DFT-PBEsol predicts that cubic LaAg2Mg (space group Fm-3m) has a calculated bandgap of 0.00 eV.
DFT-PBEsol gives the trigonal K2Sn2CTe (11-20) surface (space group P3m1) (5.7 Å thick film) an E_vac − EF of 2.11 eV.
HSE06@PBE predicts that a neutral oxygen monovacancy (next to 1 Al and 2 Ga) in monoclinic Ga2Al2GeO8 (space group C2/m) (cell size N_atoms = 39) has a calculated largest energy gap near the Fermi level of 4.686 eV and a calculated gap between the highest occupied and lowest unoccupied levels of 4.686 eV.
PBE+D3 predicts that a neutral tellurium monovacancy in trigonal Al4TeSe2S (space group P3m1) (32-site supercell, all Δμ = 0 relative to the elemental phases) (remark: doubtful: it includes the strain energy of another functional's geometry) has an E_f of 1.89 eV.
DFT-PBE gives the hexagonal NaSrP (10-10) surface (space group P-62m) (20.0 Å thick film) an electron affinity χ of 2.07 eV.
r2SCAN+rVV10 predicts that NbWMo2O8 (space group P1) (remark: doubtful: it includes the strain energy of another functional's geometry) has a formation energy of -2.22 eV/atom.
PET-OMAD-S (machine-learned potential) gives a neutral platinum monovacancy in orthorhombic W2IrPt (space group Pmm2) (32-site supercell, all Δμ = 0 relative to the elemental phases) an E_f of 3.50 eV.
DFT (LDA) gives a (001) film of MnTe2 (about 8 Å thick, with Cr for the outermost Mn) a mean density of states in a window of roughly ±0.2 eV centred on EF of 0.571 states/eV per atom, a degree of spin polarisation around EF of 77.31 % and a maximum local spin moment of 3.526 Bohr magnetons.
DFT-PBE gives a neutral aluminum monovacancy (next to 1 Al and 3 Se) in a sheet of Al2SeS (cell size N_atoms = 36) (remark: doubtful) an E_vac − EF of 5.63 eV.
DFT-PBE predicts that a neutral silicon monovacancy (next to 2 Hf, 6 Si and 2 Ti) in orthorhombic HfTiSi4 (space group Amm2) ((010) biaxial strain ε = -2.4% (indexed on the ordered crystal's axes), 30 atoms per cell, elemental reference states) has an E_f of 1.20 eV.
DFT-PBEsol predicts that monoclinic Os3RuP8 (space group C2/m) has a polycrystalline longitudinal elastic wave velocity vl of 7.045 km/s, a shear sound speed (polycrystalline) of 4.269 km/s and a θD from the mean sound velocity of 576.2 K.
DFT-PBEsol gives the trigonal MgHgZn2S4 (11-20) surface (space group P3m1) (3.9 Å thick film) an electron affinity χ of 3.74 eV.